Q: What does GGA-PBEsol give for Bi substituting for Si in tetragonal Mg2SiTe4 in I-42m (1 in 8)?
A: The substitution energy is 0.91 eV.

Q: What does r2SCAN+D3(BJ)-ATM give for Te substituting for Cd in greenockite (CdS) (1 in 24)?
A: The substitution energy is 3.44 eV.

Q: What does r²SCAN give for vanadium substituting for Mn (site 1 of 2) in monoclinic MgCuMn3O8 in C2/m (1 in 6) (remark: doubtful: it includes the strain energy of another functional's geometry)?
A: The substitution energy is -1.65 eV.

Task: estimate the PET-OMat-S (machine-learned potential) result for Au substituting for Pd in tetragonal BaCa3Pd in I4mm (1 in 5).
Answer: substitution energy -0.16 eV

Task: estimate the optB88-vdW result for Pb substituting for As (site 1 of 3) in monoclinic SbAs3Te6 in P21/m (1 in 12) (remark: doubtful: it includes the strain energy of another functional's geometry).
Answer: substitution energy -0.15 eV

Task: estimate the r2SCAN+SOC result for Te substituting for B in V3B2 in P4/mbm (1 in 12).
Answer: substitution energy 5.79 eV

Task: estimate the HSE06 result for Y substituting for Sc in tetragonal ScCu5Sn2 in P4/mmm (1 in 4).
Answer: substitution energy 0.04 eV

Q: What does HSE06 give for Cr substituting for Ag (site 1 of 2) in orthorhombic Ag3PS4 in Pmn21 (1 in 12)?
A: The substitution energy is -0.28 eV.

Q: What does LDA give for Cd substituting for Al (site 1 of 3) in monoclinic Al3B3P4As2 in Cm (1 in 6) (remark: doubtful: it includes the strain energy of another functional's geometry)?
A: The substitution energy is 1.48 eV.

Task: estimate the HSE06 result for Hf substituting for Ca in monoclinic CaV2O5 in P21/m (1 in 4).
Answer: substitution energy 0.88 eV

Q: What does GGA-PBEsol give for Hf substituting for La in triclinic Ba2LaRuO6 in P-1 (1 in 4) (remark: not the ground state)?
A: The substitution energy is -1.42 eV.

Q: What does HSE06+D3(BJ) give for Se substituting for O (site 2 of 4) in BiIO4 in Pca21 (1 in 16) (remark: doubtful: it includes the strain energy of another functional's geometry)?
A: The substitution energy is 2.95 eV.

Q: What does r²SCAN give for Sb substituting for Ge (8-fold site) in orthorhombic La2ScRh4Ge3 in C222 (1 in 9)?
A: The substitution energy is -0.39 eV.

Task: estimate the SevenNet-l3i5 (machine-learned potential) result for Au substituting for Ti in Ti2AlC MAX phase in P63/mmc (1 in 16).
Answer: substitution energy 2.47 eV

Task: estimate the optB88-vdW result for As substituting for Si in cubic Ta4SiSe8 in F-43m (1 in 4) (remark: doubtful: it includes the strain energy of another functional's geometry).
Answer: substitution energy -0.07 eV

Task: estimate the PBEsol+D3(BJ) result for K substituting for Cs (9-fold site) in Cs3HSe2O8 phase III (1 in 6) (remark: doubtful: it includes the strain energy of another functional's geometry).
Answer: substitution energy 0.49 eV

Task: estimate the r2SCAN+SOC result for Na substituting for Ca (6-fold site) in tetragonal Ca3Cu2 in P4/mbm (1 in 18) (remark: doubtful: it includes the strain energy of another functional's geometry).
Answer: substitution energy 0.71 eV

Task: estimate the HSE06 result for Hf substituting for Pd in FeSi-type PdAl (1 in 16) (remark: doubtful).
Answer: substitution energy 2.65 eV

Q: What does vdW-DF3-opt2 give for Au substituting for Ru (next to 8 Al, 2 Co, 1 Ni and 3 Ru) in Ru3CoNi2Al6 in Amm2 (1 in 6) (remark: doubtful: it includes the strain energy of another functional's geometry)?
A: The substitution energy is 0.69 eV.

Q: What does r2SCAN+SOC give for Sn substituting for Al in orthorhombic Sc3InAl2N6 in Pmmm (1 in 8) (remark: doubtful: it includes the strain energy of another functional's geometry)?
A: The substitution energy is 3.86 eV.

Q: What does GGA-PBEsol give for Ge substituting for Sn in orthorhombic ZrAgZnSn in Pmmm (1 in 8)?
A: The substitution energy is -0.08 eV.

Task: estimate the r²SCAN result for Ta substituting for Y in monoclinic Y2Al3Si2 in C2/m (1 in 8).
Answer: substitution energy 2.06 eV

Task: estimate the MACE-MPA-0 (machine-learned potential) result for As substituting for S (next to 2 S) in monoclinic NaTlS3 in Cm (1 in 18).
Answer: substitution energy -0.09 eV

Task: estimate the HSE06 result for Pb substituting for Al in tetragonal Ti3ZnAl2 in P4/mmm (1 in 18).
Answer: substitution energy 1.05 eV

Q: What does GGA-PBEsol give for Zn substituting for Ge in monoclinic La3Al4Ge2 in C2/m (1 in 6)?
A: The substitution energy is 1.01 eV.

Q: What does GGA-PBEsol give for Bi substituting for Ta in a sheet of TaTe2 (1 in 12)?
A: The substitution energy is 1.58 eV.

Q: What does r2SCAN+D3(BJ)-ATM give for N substituting for O in rhombohedral ScCuOS in R-3m (1 in 8)?
A: The substitution energy is 3.94 eV.

Q: What does mBEEF give for N substituting for O in cubic Ra2CaPtO6 in Fm-3m (1 in 24) (remark: doubtful: it includes the strain energy of another functional's geometry)?
A: The substitution energy is 4.13 eV.

Q: What does r²SCAN give for Lu substituting for Sc (4-fold site) in monoclinic Sc2CrC2 in C2/m (1 in 12)?
A: The substitution energy is 0.22 eV.

Task: estimate the GGA-PBEsol result for Cr substituting for B in hexagonal Mg3BN3 in P63/mmc (1 in 8).
Answer: substitution energy 4.14 eV

Q: What does OFR2 give for Be substituting for Ni in Ni3Si in Pm-3m (1 in 24) (remark: doubtful: it includes the strain energy of another functional's geometry)?
A: The substitution energy is -0.17 eV.

Q: What does r²SCAN give for P substituting for Te (site 3 of 4) in MgCd5S2Te4 in P3m1 (1 in 12)?
A: The substitution energy is 1.54 eV.